First-principles data

Calculations on an orthorhombic (Pca2_1) Hf₀.₅Zr₀.₅O₂(001) ferroelectric capacitor with Ta-terminated TaN(111) electrodes at zero bias (8 cation planes thick, ordered alloy, rock-salt TaN strained to fit the film, abrupt single-domain model, polarization counted from cubic fluorite, with 1/2 O added and 1/2 H added for each outermost cation at its top interface, polarized away from the top interface) with PBEsol on r2SCAN+rVV10 geometries (remark: not checked against measurements; an electrode reconstructed; an electrode reconstructed in the reference capacitor; includes any change in the interface's reconstruction) yield an interface hydroxylation energy vs. O₂ and H₂ at 0 K, without corrections of -5.22 eV per OH added.
Calculations on SiF4 adsorbed on Pt(111) with optB88-vdW//rev-vdW-DF2 (remark: the same calculation in rev-vdW-DF2 missed its lab check on binding energies) yield a G_ads (harmonic), 10 Pa, 200 °C of 0.77 eV, a G_ads (harmonic), 10 Pa, 300 °C of 0.98 eV and a G_ads (harmonic), 10 Pa, 400 °C of 1.18 eV.